Simulation summary

rhombohedral Hf2PtNiGe2 (R3m)
functional: DFT (PBEsol)
bulk modulus B: 157 GPa

(001) α-TeO2 surface, 11.2 Å film
functional: DFT (PBEsol)
⟨dNN⟩: 1.901 Å
vertical distance between the film's topmost and bottommost nuclei: 10.11 Å
shortest interatomic contact: 1.897 Å